Computed values

With r²SCAN+rVV10, we obtain for Cs2SnGeCl6 (R3m) a net spin moment of 0.00 μB/atom. Calculations on Li2Pd2Sn (R3m) with r2SCAN yield a redness minus yellowness (a* − b*) of -7. With r2SCAN, we obtain for TlPb3 (Pm-3m) a net spin moment of 0.00 μB/atom. Calculations on Zn2PCl (Pmc21) with r²SCAN+rVV10 yield a ρ of 3.83 g cm⁻³, a ΔE vs. competing phases of 18 meV per atom and an energy of cohesion of 2.73 eV/atom. Calculations on BaZnAsH (P3m1) with derived from G₀W₀@r²SCAN (with r²SCAN's spin-orbit coupling added) yield a calculated G0W0+SOC band-gap mismatch relative to a target of 1.7 eV of 0.20 eV. With r2SCAN, we obtain for Na2HgO2 (I4/mmm) a calculated minimum direct band gap of 2.18 eV. Calculations on Na2TaVO6 (R3) with r2SCAN yield a net spin moment of 0.00 μB/atom. Calculations on Na4Te3 (I-43d) with r²SCAN+rVV10 yield a maximum local moment m_max of 0.46 Bohr magnetons, a magnetisation μ_0M of 0.12 T, an abs(P(E_F)) of 80 % and an energy of the lowest non-ferromagnetic order relative to the ferromagnetic state of 14 meV per magnetic atom.